Calculated properties

Formula, Symmetry, Theory, Remark, Result
ZrAg2BaS4, I222, r2SCAN+rVV10, -, computed smallest valence-to-conduction band separation at the same k-point 1.30 eV
SnP4O11, Cmce, r2SCAN meta-GGA, -, computed smallest valence-to-conduction band separation at the same k-point 5.03 eV; computed band gap with SOC 5.00 eV
PbNiSe2O6, Pnma, HSE06 hybrid DFT, -, computed smallest valence-to-conduction band separation at the same k-point 4.55 eV; computed band gap with SOC 4.10 eV
TmTbCF2, P3m1, r2SCAN meta-GGA, 4f levels left out, computed smallest valence-to-conduction band separation at the same k-point 1.59 eV
Sn2MnBaSe4, Cmcm, HSE06 hybrid DFT, -, computed smallest valence-to-conduction band separation at the same k-point 0.93 eV; computed band gap with SOC 0.85 eV
PdK2O3, P63/mcm, HSE06 hybrid DFT, -, computed smallest valence-to-conduction band separation at the same k-point 3.46 eV; computed band gap with SOC 3.34 eV
SrCl2·6H2O, P321, HSE06 hybrid DFT, -, computed smallest valence-to-conduction band separation at the same k-point 6.50 eV; computed band gap with SOC 6.49 eV
Rh2Ba6AsBr3, C2/m, HSE06 hybrid DFT, -, computed smallest valence-to-conduction band separation at the same k-point 1.23 eV; computed band gap with SOC 1.23 eV
scheelite strontium tungstate, I41/a, GW (G0W0@r2SCAN), -, computed smallest valence-to-conduction band separation at the same k-point 7.08 eV; quasiparticle residue at the top of the valence band 0.77; quasiparticle weight at the conduction band minimum 0.82; computed band gap with SOC 7.03 eV; computed lowest direct bandgap including spin-orbit interaction 7.03 eV
Cr2NiNa3S6, C2/m, HSE06 hybrid DFT, -, computed smallest valence-to-conduction band separation at the same k-point 0.84 eV
CH7N7O4, Pc, r2SCAN+rVV10, -, computed smallest valence-to-conduction band separation at the same k-point 2.59 eV
C14H15N3OS2, P-1, HSE06 hybrid DFT, -, computed smallest valence-to-conduction band separation at the same k-point 3.74 eV; computed band gap with SOC 3.74 eV
CsH5P2O8, P21/c, r2SCAN meta-GGA, -, computed smallest valence-to-conduction band separation at the same k-point 6.35 eV
CdHF13As2, P21/c, HSE06 hybrid DFT, -, computed smallest valence-to-conduction band separation at the same k-point 7.01 eV; computed band gap with SOC 6.99 eV
In2Ca3O6, Pmc21, HSE06 hybrid DFT, -, computed smallest valence-to-conduction band separation at the same k-point 3.81 eV; computed band gap with SOC 3.82 eV
UIn2NaI6, R3, HSE06 hybrid DFT, -, computed smallest valence-to-conduction band separation at the same k-point 2.95 eV